Simulation summary

r2SCAN predicts that aluminium orthophosphate (F-43m) (keeping the AlVO4 lattice) has a lowest zone-center optical phonon frequency (negative if imaginary) of 191.6 cm-1.
PBEsol gives aluminium orthovanadate (F-43m) ((001) plane strained biaxially by -2%) a lowest zone-center optical phonon frequency (negative if imaginary) of -64.57 cm-1.
r2SCAN+D3(BJ) gives orthorhombic mercury monoxide (+1.12% shear, axes [100] and [001]) a lowest zone-center optical phonon frequency (negative if imaginary) of 36.27 cm-1.
r2SCAN predicts that BaPdZn2 (R-3m) ((0001) plane strained biaxially by +1.2%) has a lowest zone-center optical phonon frequency (negative if imaginary) of 50.18 cm-1.
LDA predicts that PbTe3 (P4/mmm) (keeping the SnTe3 lattice) has a lowest zone-center optical phonon frequency (negative if imaginary) of 35.17 cm-1.
r2SCAN gives HfZr4 (Immm) (-2% biaxial strain in the (010) plane) a lowest zone-center optical phonon frequency (negative if imaginary) of 66.53 cm-1.
r2SCAN predicts that RaSrMgMoO6 (F-43m) (keeping the BaSrMgMoO6 lattice) has a lowest zone-center optical phonon frequency (negative if imaginary) of 53.68 cm-1, a ⟨ε∞⟩ of 4.507, a n_avg (long-wavelength limit, mean over directions) of 2.123 and a linear birefringence (e-ray index minus o-ray index) of 0.000.
PBEsol predicts that CsRbS (R-3m) has a lowest zone-center optical phonon frequency (negative if imaginary) of 42.41 cm-1, a ⟨ε∞⟩ of 3.466, an orientation-averaged phonon thermal conductivity at 300 K of 1.244 W m⁻¹ K⁻¹, a κph(300 K) perpendicular to the c axis of 1.252 W m⁻¹ K⁻¹, a κL along the c axis at 300 K of 1.228 W m⁻¹ K⁻¹ and a mean κ_lat of the monoisotopic crystal at T = 300 K of 1.245 W m⁻¹ K⁻¹.
PET-OMAD-S (machine-learned potential) predicts that Sc5In3N8 (Immm) has a lowest zone-center optical phonon frequency (negative if imaginary) of 116.5 cm-1.
HSE06 predicts that Mg2GeSiP4 (I-4) has a lowest zone-center optical phonon frequency (negative if imaginary) of 123.2 cm-1.
PBEsol predicts that MnPd2 (C2/m) (remark: not the ground state) has a lowest zone-center optical phonon frequency (negative if imaginary) of 103.3 cm-1.
PBEsol predicts that MgAgCl3 (P-31m) has a lowest zone-center optical phonon frequency (negative if imaginary) of 33.45 cm-1, a ⟨ε∞⟩ of 3.560, a n_avg (long-wavelength limit, mean over directions) of 1.887 and a linear birefringence (e-ray index minus o-ray index) of -0.074.